PBE gives beta-Sn (+4.5% equibiaxial strain in (001)) a Drude plasma energy (along c) of 8.245 eV, a resistivity times mean free path, ρλ (mean over directions) of 8.217 10⁻¹⁶ Ω m², a resistivity times mean free path, ρλ (in the basal plane) of 7.717 10⁻¹⁶ Ω m² and a resistivity times mean free path, ρλ (along c) of 9.440 10⁻¹⁶ Ω m².